A (100) slab of AgAlS<sub>2</sub> (space group Pna2<sub>1</sub>) (6.6 Å film) was studied in HSE06, where its surface energy per unit area equals 0.26 J m-2.

The In<sub>Ca</sub> defect in brownmillerite-type Ca<sub>2</sub>Al<sub>2</sub>O<sub>5</sub> (1 in 8) was studied in HSE06, where its lattice constant a equals 14.29 Å, its b-axis length equals 5.429 Å, its unit-cell parameter c equals 5.268 Å, its avg. dopant–NN distance (7 neighbors) equals 2.464 Å and its relative change in volume per atom equals 0.634 %.

A (100) slab of ScMo<sub>5</sub> (space group C2/m) (14.3 Å film) was studied in PBEsol, where its density of states N(E) averaged over approximately E<sub>F</sub> ± 0.2 eV equals 0.949 states/eV per atom.

Within r2SCAN, a (10-10) slab of Sc<sub>4</sub>PdNi<sub>3</sub> (space group R-3m) (5.2 Å film) is found to have a surface energy per unit area of 1.53 J m-2.

Within revTPSS, the Bi<sub>As</sub> defect in CuGa<sub>3</sub>As<sub>2</sub>Te<sub>2</sub> (space group P-4m2) (1 in 8) is found to have a computed E<sub>LUMO</sub> − E<sub>HOMO</sub> of 0.000 eV.

Within r2SCAN, a (11-20) slab of Ba<sub>2</sub>TlPCl<sub>2</sub> (space group P-6m2) (6.6 Å film) is found to have a surface energy per unit area of 0.44 J m-2.

The v<sub>F</sub> (q = 0) defect in BaV<sub>2</sub>F<sub>6</sub> (space group P-31m) (27-atom cell) was studied in r2SCAN+D3(BJ)-ATM (remark: not the ground state), where its net magnetic moment of the simulation cell (spin only) equals 19 μB and its largest on-site spin moment equals 2.486 μB.

Within PBEsol, a neutral Pd-on-Y antisite in Y3PdAl5 (space group P31m) (27-atom cell, from the pure elements) is found to have a formation energy of 1.65 eV.

Within PBEsol+SOC, Co substituting for Ni (site 1 of 3) in Ni7Ge (space group P-6m2) (7.14% Co) is found to have a density of states N(E) averaged over approximately E<sub>F</sub> ± 0.4 eV of 1.319 states/eV per atom, a net magnetic moment of the simulation cell (spin only) of 6.22 μB, a largest on-site spin moment of 1.785 μB and a maximum absolute local orbital moment of 0.093 μB.

Within PBEsol, a (010) slab of LuWO<sub>4</sub> (space group P2/c) (16.4 Å film) is found to have a surface energy per unit area of 0.78 J m-2.

The Mg<sub>Y</sub> defect in perovskite YTiO<sub>3</sub> (1 in 8) was studied in PBEsol (remark: doubtful: the moment doesn't fit the electron count, so bands are partly filled on this k-mesh), where its density of states N(E) averaged over approximately E<sub>F</sub> ± 0.4 eV equals 0.423 states/eV per atom, its spin polarization around the Fermi energy equals 58.41 %, its net magnetic moment of the simulation cell (spin only) equals 6.865 μB and its largest on-site spin moment equals 0.612 μB.

Within LDA, vanadium at the tantalum position (site 2 of 2) in 4Hb-TaSe<sub>2</sub> (space group P6<sub>3</sub>/mmc) (25% V) is found to have a density of states N(E) averaged over approximately E<sub>F</sub> ± 0.4 eV of 0.561 states/eV per atom and a largest on-site spin moment of 0.655 μB.